Calculated properties

InF3 surface with (01-12) orientation, reaction In(Me2amd)* + F* + H(Me2amd)(g) → In(Me2amd)2* + HF(g) (Me2amd = N,N'-dimethylacetamidinate) at a top In atom (originally bonded to 6 F), 1.17 nm² slab cell by HSE06-D3(BJ)//r2SCAN+rVV10 (remark: not checked against measurements; a state may be metastable) => reaction energy of the ligand's uptake 0.89 eV
gas-phase dissociation Ti(OEt) → Ti + OEt by B2GP-PLYP-D3(BJ)//ωB97X-D3(BJ) (remark: not checked against measurements; a ground state's spin is unsure; a structure keeps a stray imaginary mode) => bond dissociation energy at 0 K 3.83 eV
clean W(110), reaction [C4H3N]H* + MoCl5 → [C4H3N]MoCl4* + HCl at a full inhibitor layer of pyrrole (bound by pyrrole → C4H4N* + ½ H2; 4.7 per nm²), 1.48 nm² surface unit cell, gas-phase pressure of 10 Pa by transition-state theory on r2SCAN+rVV10 (remark: not checked against measurements; each molecule is taken to wait as the bound ion; from a constrained structure, not a true saddle; the adsorbed precursor is ionized, so this holds only at about one per cell; the separated products may be too high; with estimated vibrations) => log10 of the net rate per site in s⁻¹, ignoring competing reactions (250 °C) -0.9, log10 of the net rate per site in s⁻¹, ignoring competing reactions (400 °C) 1.8, log10 of the net rate per site in s⁻¹, ignoring competing reactions (550 °C) 3.4
gas-phase ligand exchange MoCp(CO)2(NO) + AlH3 → MoH(CO)2(NO) + AlH2Cp by r2SCAN-D4//ωB97X-D3(BJ) (remark: not checked against measurements; one step's saddle wasn't found in DFT) => transition-state enthalpy at 298 K (relative to the separated reactants, singlet path, step 1 of 2) 21.0 kJ/mol
aqueous [Al(OH)4]⁻, tetrahedral, singlet by ωB97M-V/SMD//B3LYP-D4 with 12 explicit outer waters => mean total intrinsic atomic orbital charge on the outer waters -0.27 e
non-crystalline In–Ga–Zn oxide with [In]:[Ga]:[Zn] = 1:3:6, Zn atom (bonded to 3 O; to 4 O without the defect; 1.43 Å from the defect) at an O vacancy (charge 0; the missing O was bonded to 1 Ga and 3 Zn; nearest metals Zn at 1.4 Å, Zn at 1.6 Å, Zn at 2.0 Å, Ga at 2.5 Å and Zn at 2.9 Å) by DFT-r2SCAN (remark: not checked against measurements; a learned potential made the glass; with the core hole its sign may differ) => initial-state Zn 1s binding-energy shift (relative to its element's mean in the defect-free film) 0.55 eV, initial-state Zn 1s binding-energy shift (relative to the same atom without the defect) 0.77 eV
amorphous Si3N4 with 4.3 NH2 and 4.3 NH per nm², reaction NH2* + OctSH → C8H17S* + NH3 (OctSH = 1-octanethiol), 2.33 nm² cell, gas at 10 Pa by transition-state theory on r2SCAN+rVV10 (remark: this method missed its lab check on sticking probabilities; its edge-sharing tetrahedra may be unusually reactive; one patch of a glass that a learned potential made; the slab has a lower form) => Arrhenius activation energy of the reaction from the adsorbed state (250 °C) 1.16 eV, log10 of the prefactor of the reaction from the adsorbed state in s⁻¹ (250 °C) 11.8, log10 of the rate constant of the reaction from the adsorbed state in s⁻¹ (250 °C) 0.6, log10 of the reverse rate constant in s⁻¹ (250 °C) 1.1, log10 of the reaction probability per collision (250 °C) -9.6
aqueous conversion of [SiO(OH)3]⁻ (tetrahedral, singlet) to [Si(OH)5]⁻ (trigonal bipyramidal, singlet), atom balance closed with H2O(liq) by ωB97M-V/SMD//B3LYP-D4 with 12 explicit outer waters and a learned potential's vibrations (remark: not checked against measurements; unsure by about 10 kJ/mol) => standard Gibbs energy change at 25 °C 39.0 kJ/mol
O vacancy in the vicinity of the a-InGaZn4O7/a-Al2O3 interface, 2.2 Å into the amorphous InGaZn4O7 from interface 1, total charge +2, reaction: H in the O vacancy + H on a nearby anion → the vacancy + H2 by r2SCAN + harmonic transition-state theory (remark: one path at one site in one model; the reactants have a lower arrangement; only H's modes are counted; no tunnelling; not checked against measurements) => kinetic isotope effect on the forward rate, hydrogen over deuterium (at 125 °C) 2.8, kinetic isotope effect on the forward rate, hydrogen over deuterium (at 400 °C) 2.0
CaF2 surface with (111) orientation, ligand transfer F* + SiCl4 → Cl* + SiFCl3, which hands Cl to a top Ca atom (originally bonded to 7 F), 1.52 nm² slab cell by ωB97M-V//r2SCAN+rVV10 (remark: not checked against measurements) => adsorption energy before reaction (negative if bound) -0.45 eV, reaction energy (from the separated reactants to the separated products) -0.72 eV, reaction energy (from the separated reactants to the adsorbed products, before desorption) -1.13 eV, desorption energy of the gaseous product 0.40 eV
gas-phase reaction Ru(PhEt)(C4H6) → Ru(C4H6) + PhEt, C4H6: butadiene, PhEt: ethylbenzene by ωB97M-V//PBE0-D3(BJ) (remark: not checked against measurements; unsure, as CCSD(T) disagrees) => bond dissociation enthalpy at 298 K 302.1 kJ/mol, Gibbs energy of reaction at 298 K and 1 bar 242 kJ/mol, Gibbs energy of reaction at 500 K and 1 bar 201 kJ/mol, Gibbs energy of reaction at 700 K and 1 bar 161 kJ/mol
the reaction cyclo[C(CHCH2)CHCHCHCH]* → cyclo[C(CHCH)CHCHCHCH]* + H* on Al-terminated RuAl(100) by r2SCAN+rVV10//rev-vdW-DF2 (remark: not checked against measurements) => reaction energy (each species adsorbed separately) 0.77 eV
a-InZnO (In:Zn = 2:1), O atom (bonded to 3 In and 1 Zn; 2.93 Å from the defect) at an O vacancy (charge 0; the missing O was bonded to 3 In; nearest metals In at 1.4 Å, In at 2.1 Å, In at 2.4 Å, In at 3.3 Å and In at 3.3 Å) by DFT-r2SCAN (remark: such values missed their lab check; a learned potential made the glass) => quadrupole coupling C_Q of ¹⁷O -2.49 MHz, field-gradient asymmetry η 0.73
a-GaZnO (Ga:Zn = 5:1), O atom (neighbours Ga at 1.83 Å (which has 3 O), Zn at 1.91 Å (5 O), Zn at 1.97 Å (4 O); 3.34 Å from the defect) at an O vacancy (charge +1; the missing O was bonded to 3 Ga; nearest metals Ga at 1.8 Å, Ga at 1.9 Å, Ga at 2.5 Å, Zn at 3.1 Å and Ga at 3.4 Å) by LAK on r2SCAN geometries (remark: a learned potential made the glass; this form is never the stable one in HSE06) => net s spin on the atom (in its PAW sphere) 0.005 electrons, net p spin on the atom (in its PAW sphere) 0.061 electrons
aqueous cleavage of the Si-H bond of Si(SiH3)3-H (a cluster model of silicon) by HF with HCl, 3 more waters included explicitly, 1 mol dm⁻³ etchant with its components already associated, proceeds directly with no adduct by DLPNO-CCSD(T)/CBS//B3LYP-D4 plus ωB97M-V/SMD solvation (remark: this method missed its lab check) => Gibbs energy of the reactant complex relative to the separated reactants (25 °C) 32.1 kJ/mol, Gibbs energy of the transition state relative to the separated reactants (Si-F forms, Si-H breaks and 2 H transfers, 25 °C) 102.8 kJ/mol, Gibbs energy of the product complex relative to the separated reactants (25 °C) -37.4 kJ/mol
the gas-phase dissociation In(NEtMe)3 → In(NEtMe)2 + NEtMe by ωB97M-V//ωB97X-D3(BJ) (remark: not checked against measurements) => bond dissociation energy at 0 K 2.37 eV